Within r2SCAN+rVV10, the band of the Hf-H stretch of HfH bonded to four O (one mode per cell) at the reacting site after the step O-Hf(OMe)3* → O-HfH(OMe)2* + H2C=O (earlier: Hf(OMe)4 monomer binds at O-H and loses OMe as MeOH) on (101) surface of α-cristobalite SiO₂ with 4.9 Q³ silanols/nm² (supercell cross-section 1.6 nm²) (remark: not checked against measurements; the product may have lower forms) is found to have an infrared intensity (per cell, field normal to the surface) of 190 km/mol.